Calculated properties

Sc2UO6 (P42/mnm) was studied in DFT (r2SCAN), where its electron effective mass m* equals 37.00 m_0.